formula, symmetry, case, functional, theoretical band gap [eV]
RhPt, R-3m, -, PBEsol+SOC, 0.00
LaSeBr, P4/nmm, -, LDA, 0.51
YScAu, I4mm, -, PBEsol, 0.00
LuScV2O8, I-4, -, PBEsol, 2.46
BaYAgSe3, Cmcm, -, r2SCAN, 1.67
TlHfS2Cl, P21/m, "+3% uniaxial strain along [010], other dimensions held", OFR2, 1.50
Sr2CaMg6N6, P-31m, -, M06, 3.71
KNaZn2P2, P-3m1, -, HSE06, 1.85